Simulation summary

orthorhombic PW, r²SCAN meta-GGA geometry, axes labelled c, a, b from longest to shortest; LAK + Boltzmann transport with a constant mean free path (remark: the same calculation in r2SCAN missed its lab check; so anisotropic that a polycrystal's value can lie far from the mean); apparent carrier concentration from the magnitude of the mean Hall coefficient at 295 K: 3.03 ×10²² cm⁻³; 295 K Hall mobility per nm of MFP: 1.14 cm²/(V s)
an adlayer of Cp on Si-terminated CoSi2(111), 1.49 nm² cell; rev-vdW-DF2 (remark: not checked against measurements); average formation energy per adsorbate at a coverage of 0.7 nm⁻², relative to gas-phase CH$_4$ and H$_2$: 5.36 eV; average formation energy per adsorbate at a coverage of 1.3 nm⁻², relative to gas-phase CH$_4$ and H$_2$: 5.42 eV; average formation energy per adsorbate at a coverage of 2.0 nm⁻², relative to gas-phase CH$_4$ and H$_2$: 5.44 eV; average formation energy per adsorbate at a coverage of 2.7 nm⁻², relative to gas-phase CH$_4$ and H$_2$: 5.50 eV; average formation energy per adsorbate at a coverage of 4.0 nm⁻², relative to gas-phase CH$_4$ and H$_2$: 5.78 eV; average formation energy per adsorbate at a coverage of 4.7 nm⁻², relative to gas-phase CH$_4$ and H$_2$: 5.89 eV
P42/nmc tetragonal ZrO$_2$, Mg on 3.12% of cation sites, compensating O vacancies on 1.56% of O sites, Zr$_{31}$MgO$_{63}$ SQS supercell, one configuration, matched to the polar phase's (111) plane at +1% biaxial strain, own lowest-energy orientation; r²SCAN+rVV10 (remark: not checked against measurements); minimum pseudocubic lattice parameter: 5.098 Å; middle pseudocubic lattice parameter: 5.099 Å; max(a$_{pc}$, b$_{pc}$, c$_{pc}$): 5.212 Å
bcc Mo, migration of the Re$_{Mo}$–Vac$_{Mo}$ pair, path: the lowest for long-range travel; DFT-PBEsol (remark: a rival form or path lies close; this method missed its lab check); lowest principal value of the elastic dipole difference, saddle point minus orientation-averaged ground state (positive = expansive): -3.0 eV; intermediate principal value of the saddle-point elastic dipole tensor relative to the orientation-averaged ground state (positive = expansive): 1.2 eV; largest principal value of the saddle-point elastic dipole tensor relative to the orientationally averaged ground-state dipole tensor (positive for lattice expansion): 1.2 eV
Cu$_2$O(100) at a bridging OH coverage of 5.6 nm⁻² (a proxy for the native oxide on Cu) versus amorphous SiO$_2$ at a surface OH coverage of 4.1 nm⁻², initial uptake of Mo(CO)6 with no inhibitor, precursor partial pressure 10 Pa; transition-state theory on optB88-vdW//r²SCAN+rVV10 (no better than guessing on published processes) (remark: r2SCAN+rVV10 missed its lab check on sticking probabilities; first steps on ideal surfaces, not a film's selectivity; one patch of a glass that a learned potential made; the slab has a lower form; this approach missed its lab check on selectivity); log10 of the uptake rate on oxidised Cu over that on SiO$_2$ at 150 °C: -4.1; log10 of the uptake rate on oxidised Cu over that on SiO$_2$ at 250 °C: -3.4; log10 of the uptake rate on oxidised Cu over that on SiO$_2$ at 350 °C: -2.9
SiHI* dissociation to SiI* + H* on the CoSi(100) surface exposing both Co and Si; RPBE//rev-vdW-DF2 (remark: a bond is so stretched that an adsorbate may be little more than its pieces); intrinsic activation energy of the surface step, from the adsorbed reactant: 0.08 eV
the reaction 3 Mo(C6H6)2(g) + 1/2 Si2H6(g) → Mo3Si(s) + 6 C6H6(g) + 3/2 H2(g); ωB97M-V with measured sublimation enthalpies and rev-vdW-DF2's formation energy of the solid (remark: this method missed its lab check); reaction enthalpy ΔH at T = 298 K: -7.98 eV
near-interfacial V_O defect with one H atom added, a-SiO$_2$ on a-InGaZnO$_4$, model #2, at a depth of 5.7 Å in amorphous SiO$_2$ from interface 2; DFT (r2SCAN) (remark: one site in one model; the passivant doesn't stay bonded at the defect; its depth differs with its charge; not checked against measurements); H binding energy relative to interstitial H 5.0 Å into a-SiO$_2$, positive if bound, E$_F$ at the VBM of a-InGaZnO$_4$: 0.33 eV
H–Si(100)(2×1) with one Si–H bond per dimer atom, band of the antisymmetric C-H stretch of CH2 bonded to C and Si (mixed with the antisymmetric C-H stretch of CH2 bonded to two C; one mode per cell) at the reacting site after the step Si-H* + Si(nPr)(OMe)3 → Si-Si(nPr)(OMe)2* + MeOH, cell area 1.2 nm²; DFT-PBEsol (remark: the product may have lower forms); harm. freq.: 2983 cm^-1
free-standing rutile (P42/mnm) GeO$_2$(101) slab with 6 cation layers, 2×1 in-plane cell, uptake of 2 H$_2$O per face per 46 Å²; r²SCAN on r²SCAN+rVV10 geometries (remark: not checked against measurements; sensitive to the arrangement of H); magnitude of the vacuum potential step across the slab: 0.00 eV
gaseous WO(OH), name: hydroxooxotungsten; CCSD(T)//ωB97X-D3(BJ) (remark: not checked against measurements; a ground state's spin is unsure); adiabatic electron affinity EA_ad: 1.48 eV; VDE (anion): 1.53 eV
Cu$_2$O(100) with 5.6 bridging OH/nm² (model of native copper oxide), reaction [C2H5O]* + HfCl4 → Cl* + [C2H5O]HfCl3 at a full inhibitor layer of ethanol (bound by EtOH + OH* → C2H5O* + H2O; 5.6 per nm²), less one molecule per cell,, 1.43 nm² supercell, gas pressure 10 Pa; transition-state theory on optB88-vdW//r²SCAN+rVV10 (remark: not checked against measurements; from a constrained structure, not a true saddle; with estimated vibrations); activation energy for reaction out of the adsorbed state from the Arrhenius equation at 250 °C: 0.88 eV; log10[k(250 °C)/s⁻¹] for the adsorbed precursor state reacting: 4.6; lg of the reactive collision probability at the surface at 250 °C: -4.2
isolated system of one neutral technetium atom and one neutral indium atom, lowest electronic state found, relative to the separated-atom limit; scalar-relativistic PBE0 (remark: not checked against measurements); energy relative to the separated atoms at R = 1.4 Å: 43.95 eV; energy relative to the separated atoms at R = 1.5 Å: 29.29 eV; energy relative to the separated atoms at R = 1.6 Å: 19.11 eV; energy relative to the separated atoms at R = 1.8 Å: 7.144 eV; energy relative to the separated atoms at R = 2 Å: 1.678 eV; energy relative to the separated atoms at R = 2.2 Å: -0.587 eV
Al$_2$Cu (I4/mcm), Si solute, rich conditions defined by equilibrium with the elemental solids or by vacancy formation energies falling to zero, other intermetallic or compound phases disregarded; PBEsol on r²SCAN geometries (remark: the same calculation in r2SCAN missed its lab check; this route is in doubt); equilibrium activation energy for diffusion by the Al vacancy mechanism, relative to its most stable site (Cu-rich limit): 2.05 eV; activation energy for Al-vacancy-mediated diffusion at equilibrium under Al-rich conditions, referenced to the most stable site: 2.40 eV
isolated system of one neutral vanadium atom and one neutral antimony atom, lowest-energy state found, zero impact parameter, as a function of c.m. collision energy; scalar-relativistic MP2 (remark: not checked against measurements); closest-approach distance at 1 eV: 1.984 Å; closest-approach distance at 3 eV: 1.865 Å; closest-approach distance at 10 eV: 1.650 Å; closest-approach distance at 30 eV: 1.408 Å; closest-approach distance at 100 eV: 1.123 Å; closest-approach distance at 300 eV: 0.854 Å
the gas-phase dissociative ionization e⁻ + WF5(SMe) → WF4(SMe) + F⁺ + 2 e⁻; B2GP-PLYP-D3(BJ)//ωB97X-D3(BJ) (remark: not checked against measurements); thermochemical threshold at 0 K: 21.58 eV
amorphous Ta$_2$O$_5$ with 4.7 OH/nm², reaction O-[C5H13O2Si]* + Hf(NMe2)4 → O-Hf(NMe2)3* + [C5H13O2Si]NMe2 (Hf(NMe2)4 = tetrakis(dimethylamido)hafnium) at a full inhibitor layer of trimethoxy(propyl)silane (bound by Si(nPr)(OMe)3 + H* → SiC5H13O2* + CH4O; 1.6 per nm²), 1.27 nm² supercell; rev-vdW-DF2//r²SCAN+rVV10 (remark: not checked against measurements; one patch of a glass that a learned potential made; other bonds change too; the slab has a lower form); adsorbed-product state energy with respect to the isolated reactants: -0.31 eV
aqueous Si(OH)$_3$-OSi(OH)$_3$ + HCl reaction (Si–O cleavage, SiO$_2$ cluster model), 3 additional explicit water molecules, 1 M preassociated etchant, associative pathway; ωB97M-V/SMD//B3LYP-D4 (remark: this method missed its lab check); gas-phase electronic energy component of the Gibbs free energy of activation at 25 °C: 96.5 kJ/mol; continuum solvation contribution to the Gibbs energy of activation at 25 °C: -13.7 kJ/mol; ZPE part of the Gibbs barrier (25 °C): -2.4 kJ/mol; ΔH$_{therm}$ contribution to ΔG‡(25 °C): 1.2 kJ/mol; −TΔ‡S (25 °C): -2.0 kJ/mol
gas-phase reaction Si2Cl6 + NH3 → Si(SiCl3)Cl2(NH2) + HCl; ωB97M-V//PBE0-D3(BJ); ΔH_298K for the reaction: 20.1 kJ/mol; reaction Gibbs energy, Δ$_r$G, at T = 298 K and p = 1 bar: 14 kJ/mol; reaction Gibbs energy, Δ$_r$G, at T = 500 K and p = 1 bar: 10 kJ/mol; reaction Gibbs energy, Δ$_r$G, at T = 700 K and p = 1 bar: 5 kJ/mol
amorphous In-Ga-Zn oxide (In:Ga:Zn = 3:1:1), O atom (bonded to 2 In and 1 Ga; 3.23 Å from the defect) at interstitial H (charge +1; as a hydroxyl; nearest metals In at 2.4 Å, In at 2.8 Å, Zn at 2.8 Å, In at 2.8 Å and In at 2.9 Å); DFT (r2SCAN) (remark: not checked against measurements; a learned potential made the glass; without the cell's charged background, about 0.2 eV higher per unit of positive charge; with the core hole its sign may differ); initial-state ΔBE(O 1s) vs. the O mean in the defect-free film: 0.00 eV; initial-state ΔBE(O 1s) vs. the same atom without the defect: -0.04 eV
sub-stoichiometric tetragonal ZrO$_2$ (P42/nmc) with 1.56% uncompensated vacancies on O sites, in-plane lattice fixed to that of the (001)-oriented polar phase under -2% biaxial strain, own lowest-energy orientation, Zr$_{32}$O$_{63}$ supercell; DFT-PBEsol (remark: not checked against measurements); minimum pseudocubic lattice parameter: 4.950 Å; middle pseudocubic lattice parameter: 5.104 Å; max(a$_{pc}$, b$_{pc}$, c$_{pc}$): 5.150 Å
hydroxylated (-111) face of monoclinic-phase ZrO$_2$ bearing 4.5 bridging OH groups per square nanometer, C atom (bonded to 2 C and N) of intact adsorbed aniline, adsorption density 0.75 nm⁻²; HSE06 ΔSCF on r²SCAN+rVV10 geometries (remark: not checked against measurements; a bond of the surface opens); ΔBE(C 1s) vs. C bonded to N and 2 C in C6H5NH2(g): -0.74 eV
gaseous TaH2F3, name: trifluorodihydridotantalum; ωB97X-D3(BJ); Ta partial atomic charge (Hirshfeld): 0.84 e; Hirshfeld (stockholder) charge of each H atom: -0.11 e; lowest F Hirshfeld atomic charge: -0.22 e; most positive fluorine Hirshfeld atomic charge: -0.20 e
amorphous 4:2:3 indium-gallium-zinc oxide, O atom (neighbours Ga at 1.89 Å (which has 4 O), Ga at 1.92 Å (5 O), In at 2.29 Å (5 O), In at 2.30 Å (6 O)), no defects, quench #1, broadening = 1 eV, energy calibrated to expt. ZnO peak; r²SCAN with a full core hole (remark: not checked against measurements; a learned potential made the glass); O K-edge absorption cross section at the 1st of 3 peaks: 1.30 Mb; σ$_{abs}$ at O K-edge peak 2 of 3: 0.81 Mb; maximum cross-section of the 3rd of 3 peaks in the O K-edge absorption spectrum: 0.66 Mb
(0001) surface of α-quartz (SiO$_2$) with 9.7 geminal silanol groups per nm², N atom (in C12H31N4W; bonded to 2 C and W) of reacted W(NtBu)2(NMe2)2 (turned into C12H31N4W (with H from the slab, on O)), adsorption density 0.70 nm⁻²; r²SCAN ΔSCF on r²SCAN+rVV10 geometries (remark: not checked against measurements; other products may be lower); core-level N 1s binding-energy shift (relative to N bonded to 2 C and W in gaseous W(NtBu)2(NMe2)2): -0.41 eV; initial-state part of the N 1s shift (relative to N bonded to 2 C and W in gaseous W(NtBu)2(NMe2)2): 0.17 eV; final-state (screening) part of the N 1s shift (relative to N bonded to 2 C and W in gaseous W(NtBu)2(NMe2)2): -0.58 eV
Pd2B (Pnnm); r²SCAN + SOC (remark: not checked against measurements); dimensionless electron–phonon coupling λ$_{el}$-ph: 0.328; transport e-ph coupling strength in the a direction, λ$_{tr}$,a: 0.337; λ$_{tr}$ (∥ b): 0.355; transport electron-phonon coupling constant λ$_{tr}$ along c: 0.373; ω$_{log}$: 13.9 meV
gaseous Mo(NtBu)H2⁻, quartet, anion of: (tert-butylimido)dihydridomolybdenum; ωB97M-V//ωB97X-D3(BJ); electronic energy of the doublet relative to the quartet: 0.22 eV
amorphous 1:3:6 indium-gallium-zinc oxide, O atom (neighbours Ga at 1.84 Å (which has 4 O), Zn at 1.94 Å (5 O), Zn at 2.31 Å (5 O), In at 2.34 Å (6 O)), no defects, quench #1, broadening = 1 eV, energy calibrated to expt. ZnO peak; r²SCAN with a full core hole (remark: such values missed their lab check; a learned potential made the glass); leading-edge position of the O K-edge XAS at σ$_{abs}$ = 0.25 Mb: 531.89 eV; normalized first moment of the O K-edge XAS spectrum over 528–548 eV: 538.54 eV; energy of the 1st of 5 peaks in the oxygen K-edge X-ray absorption spectrum: 533.6 eV; O K-edge absorption peak energy (2nd of 5 peaks): 535.2 eV; position of the 3rd of 5 oxygen K-edge X-ray absorption peaks: 537.3 eV; E$_{peak}$ (O K-edge XAS, peak 4 of 5): 539.2 eV
gaseous WF3(OH)3; PBE0-D3(BJ); dipole moment: 2.20 D; highest occupied molecular orbital eigenvalue, ε$_{HOMO}$: -10.25 eV; calculated HOMO–LUMO gap: 7.13 eV; E$_{ZPVE}$: 127.7 kJ/mol; S°_298: 390 J/(mol K); harmonic wavenumber of the most intense infrared absorption: 644 cm^-1
unsupported 2-cation-layer Hf$_{0.5}$Zr$_{0.5}$O$_2$ (001) slab cleaved from the tetragonal P42/nmc phase, orientation given in the axes of a 3.6 × 3.6 × 5.2 Å cell, Hf planes alternating with Zr planes, 2 H$_2$O per surface, in-plane cell area 26 Å²; r²SCAN on r²SCAN+rVV10 geometries (remark: not checked against measurements; the film left that phase as it relaxed, and what it became depends on the search; sensitive to the arrangement of H); magnitude of the vacuum potential step across the slab: 0.01 eV
amorphous InGaZnO$_4$ with a low mass density of 5.24 g cm⁻³, O atom (bonded to 3 Ga; 3.66 Å from the defect) at interstitial H (charge -1; as H on metal; nearest metals Ga at 1.5 Å, Zn at 2.7 Å, Ga at 2.8 Å, Ga at 3.0 Å and In at 3.0 Å); LAK on r²SCAN geometries (remark: such values missed their lab check; a learned potential made the glass; usually not the lowest form at this charge); ¹⁷O quadrupole coupling constant (C_Q): 5.73 MHz
non-crystalline Si$_3$N$_4$ functionalized with NH$_2$ at 4.3 groups/nm² and NH at 4.3 groups/nm², intact adsorbed Si2Cl6, adsorption density 0.86 nm⁻²; r²SCAN on r²SCAN+rVV10 geometries (remark: one small patch, and a learned potential made the glass; the surface is metastable, as it has a lower form); vacuum-level shift upon adsorption (vs. the adsorbate-free surface): 1.60 eV